kesterite Cu2ZnSnSe4 [I-4] by r2SCAN → theoretical minimum direct band gap 0.08 eV; vs lab value: band gap 1.0 eV (tetragonal)
CdNb2O6 [Pbcn], face: (1 1 0) by r2SCAN → η_OER 0.98 V, ΔG_O* − ΔG_OH* 2.21 eV, ΔG_OH* 1.95 eV
tetragonal GdRh₂Zn [P4/mmm] by r2SCAN → ρ 10.79 g/cm^3, energy relative to the most stable decomposition products 33 meV per atom, E_coh per atom 4.73 eV atom⁻¹, electronic DOS g(EF) 0.37 per eV per atom
beta-yttrium trifluoride, Li_Y center by the study of a defect (r2SCAN, along one configuration coordinate) → full width at half maximum of the defect emission at 300 K 0.94 eV, total Huang-Rhys (HR) factor of the defect centre 78.3